tetragonal (P42/nmc) ZrO2 with V on 12.5% of the cation sites and N on 6.25% of the anion sites, stress-free, one quasi-random Zr28V4O60N4 cell
functional: HSE06 on r2SCAN+rVV10 geometries
remark: the same calculation in r2SCAN+rVV10 missed its lab check; the polar phase is strongly distorted; a more distorted form of the stress-free polar phase is lower; the tetragonal cell is distorted, and is tetragonal only on average
energy relative to the polar Pca21 phase: -6.8 meV per formula unit

gas-phase reaction SiBr3OCH3 + CH3OH → SiBr2(OCH3)2 + HBr
functional: PW6B95-D3(BJ)//ωB97X-D3(BJ)
remark: the same calculation in ωB97M-V missed its lab check on activation energies
activation enthalpy at 298 K (from separated reactants, singlet path): 49.0 kJ/mol

amorphous indium gallium oxide with an atomic In:Ga ratio of 1:2, O atom (bonded to 1 In and 2 Ga; 3.47 Å from the defect) at interstitial H (charge -1; as H on metal; nearest metals Ga at 1.7 Å, In at 1.9 Å, Ga at 3.1 Å, Ga at 3.2 Å and In at 3.2 Å)
functional: r2SCAN
remark: not checked against measurements; a learned potential made the glass; usually not the lowest form at this charge; includes a lasting rearrangement of the glass; without the cell's charged background, about 0.2 eV higher per unit of positive charge; with the core hole its sign may differ
initial-state O 1s binding-energy shift (relative to its element's mean in the defect-free film): -0.17 eV
initial-state O 1s binding-energy shift (relative to the same atom without the defect): -0.01 eV

an extra Ni atom in amorphous LaAlO3, charge +1, Fermi level at mid-gap, mean over cells' lowest sites
functional: PBEsol on r2SCAN geometries
remark: not checked against measurements; a learned potential made the glass
solution energy (against bulk Ni): 1.54 eV
solution energy (against a free Ni atom): -3.92 eV